tetragonal YNbS4 (I4_1/a, #88) by TM (remark: doubtful) => m_h* (harmonic average over directions) 0.982 m0
CTe2 (Pa-3) by rVV10 => enthalpy of formation 1.09 eV per atom
tetragonal YSc2Pd3 (P4/mmm, #123) by DFT-LDA => mean density of states in a window of roughly ±0.2 eV centred on E_F 0.664 states/eV per atom
monoclinic ordered Cs0.2K0.4Rb0.4F (C2/m, #12), uniaxial strain ε = -2% along [001] by PET-OMat-S (machine-learned potential) => atomic volume 22.9 Å³/atom
YScCuAg (P4mm) by DFT (PBEsol) (remark: doubtful) => phonon-limited in-plane resistivity ρ_ab at 300 K 26.71 μΩ cm
VN2S6 (R3), +2.25% biaxial strain in the (0001) plane by rVV10 (remark: without LO-TO splitting) => highest-frequency Γ mode without LO–TO splitting 676 cm-1
trigonal V2Nb4C3 (P-3m1, #164) by DFT (PBEsol) => lowest zone-centre optic mode frequency (negative when imaginary) 19.72 cm-1
trigonal ordered ScIn0.5Ga0.5O3 (P-3m1, #164) by vdW-DF-C09 => calculated VBM–CBM gap 2.09 eV